Calculated properties

We ran r²SCAN+rVV10 on Bi2LaO6Sc [P4/mmm, #123] and found that its E_f is -2.38 eV per atom.
We ran DFT-r2SCAN on V5Ru2Pt3 [P2/m] and found that its E_f is -0.50 eV per atom.
When As2CaSe4 [Pc, #7] is calculated with DFT-r2SCAN, the volume per atom is 27.4 Å³/atom.
When O14Sr6 [C2/m, #12] is calculated with r²SCAN+rVV10, the E_f is -1.95 eV per atom.
When Se3Si2 [R-3c, #167] is calculated with r²SCAN+rVV10, the net spin moment is 0.00 μB per atom.
We ran DFT-r2SCAN on Mn8Sn5Ti7 [Cmcm, #63] and found that its volume per atom is 17.3 Å³/atom.
Measurements on Fe2O3 (haematite, R-3c) find a mean surface energy of 1.357 J/m² (surface free energy in vacuo). We ran DFT-r2SCAN on Rh2O3(II)-type Fe2O3(210) [Pbcn, #60] and found that its surface energy per unit area is 1.06 J m-2.
When Ca3Ru [R-3m, #166] is calculated with DFT-r2SCAN, the ρ is 2.57 g/cm^3, the energy above the convex hull of competing phases is 29 meV per atom, the crystal binding energy relative to isolated atoms is 3.11 eV per atom and the density of states at the Fermi level is 0.61 per eV per atom.
When CEuNi3Sm4 [C2/m, #12] is calculated with DFT-r2SCAN, the E_f is -0.27 eV per atom.
When Sc2Sn [P-62m, #189] is calculated with the RPA on formation and cohesion (on r²SCAN's orbitals), the atomisation energy per atom within the random phase approximation (RPA) is 4.25 eV per atom.
When Ca2Fe2(CO3)5 [P1] is calculated with DFT-r2SCAN, the net spin moment is 0.00 μB per atom.
When Mo6AgC [R-3] is calculated with DFT-r2SCAN, the volume per atom is 14.7 Å³/atom.
We ran DFT-r2SCAN on HMn2Rh2(221) [Cmce, #64] and found that its surface energy per unit area is 1.80 J m-2.
When the (001) surface of NbV5Hg2 [P-4m2] is calculated with DFT-r2SCAN, the surface energy per unit area is 1.94 J m-2.
When Cs9In5Si7O26 [R3] is calculated with r²SCANh, the theoretical E_g^dir is 3.24 eV, the ρ is 4.88 g/cm^3 and the energy above the convex hull of competing phases is 52 meV per atom.
We ran DFT-r2SCAN on As3Sc3Sr [P4/mmm, #123] and found that its ρ is 4.26 g/cm^3, its energy above the convex hull of competing phases is 89 meV per atom, its crystal binding energy relative to isolated atoms is 4.54 eV per atom and its density of states at the Fermi level is 0.39 per eV per atom.